Computed values

formula; symmetry; theory; atomic volume [Å^3/atom]
CdIn2Te2Se2; C2; PBEsol; 31